Calculated properties

When bis(cyclopentadienyl)dimethylhafnium adsorbed on amorphous Al2O3 with 7.2 OH per 100 Å² of surface (1.11 nm² cell) is calculated with r2SCAN+rVV10 (remark: includes a surface proton's move; one patch of a glass that a learned potential made; the slab has a lower form), the shortest distance from the molecule's Hf to the surface's O is 2.30 Å, the elongation of the molecule's most stretched Hf-C bond on adsorption is 6 % and the net Bader charge of the adsorbed molecule is -0.03 e.
When dichlorobis(cyclopentadienyl)hafnium adsorbed on OH-terminated a-MoO3 (4.1 OH/nm²) as a model for molybdenum native oxide (1.46 nm² cell) is calculated with r2SCAN+rVV10 (remark: one patch of a glass that a learned potential made), the shortest distance from the molecule's Hf to the surface's O is 2.27 Å, the shortest distance from the molecule's Cl to the surface's H is 2.05 Å, the elongation of the molecule's most stretched Hf-Cl bond on adsorption is 10 % and the net Bader charge of the adsorbed molecule is 0.20 e.
We ran r2SCAN+rVV10 on (cyclopentadienyl)trimethoxohafnium adsorbed on a full inhibitor layer of (dimethylamino)trimethylsilane (bound by SiMe3(NMe2) + H* → SiC3H9* + C2H7N; 2.8 per nm²), less one molecule per cell, on amorphous SiO2 with 4.1 OH per 100 Å² of surface (1.45 nm² cell) (remark: one patch of a glass that a learned potential made; the slab has a lower form) and found that its shortest distance from the molecule's Hf to the surface's O is 3.37 Å, its height of the precursor's Hf above the undisturbed layer's top heavy atom is 0.5 Å and its net Bader charge of the adsorbed molecule is 0.01 e.
We ran r2SCAN+rVV10 on tetrakis(dimethylamido)hafnium adsorbed on amorphous HfO2 with 6.7 OH per 100 Å² of surface (1.19 nm² cell) (remark: includes a rearrangement of the surface; one patch of a glass that a learned potential made) and found that its shortest distance from the molecule's Hf to the surface's O is 2.14 Å, its shortest distance from the molecule's N to the surface's Hf is 2.37 Å, its shortest distance from the molecule's N to the surface's H is 1.79 Å, its elongation of the molecule's most stretched Hf-N bond on adsorption is 14 % and its net Bader charge of the adsorbed molecule is 0.06 e.
When HfI4 adsorbed on hydroxylated monoclinic ZrO2(-111), with 4.5 bridging OH per nm² (1.33 nm² cell) is calculated with r2SCAN+rVV10 (remark: includes a rearrangement of the surface), the shortest distance from the molecule's Hf to the surface's O is 2.06 Å, the shortest distance from the molecule's I to the surface's Zr is 3.34 Å, the elongation of the molecule's most stretched Hf-I bond on adsorption is 10 % and the net Bader charge of the adsorbed molecule is -0.06 e.
We ran r2SCAN+rVV10 on Hf(NO3)4 adsorbed on Cu2O(100) with 5.6 bridging OH per nm² (a model of copper's native oxide) (1.43 nm² cell) and found that its shortest distance from the molecule's Hf to the surface's O is 2.20 Å, its shortest distance from the molecule's O to the surface's H is 1.94 Å, its elongation of the molecule's most stretched Hf-O bond on adsorption is 5 % and its net Bader charge of the adsorbed molecule is -0.21 e.
We ran r2SCAN+rVV10 on tetrakis(dimethylamido)hafnium adsorbed on amorphous InGaZnO4 with 6.9 OH per 100 Å² of surface (1.16 nm² cell) (remark: a lower, reacted state exists; one patch of a glass that a learned potential made; the slab has a lower form) and found that its shortest distance from the molecule's Hf to the surface's O is 2.17 Å, its shortest distance from the molecule's N to the surface's Ga is 2.00 Å, its shortest distance from the molecule's N to the surface's H is 1.59 Å, its elongation of the molecule's most stretched Hf-N bond on adsorption is 10 % and its net Bader charge of the adsorbed molecule is 0.21 e.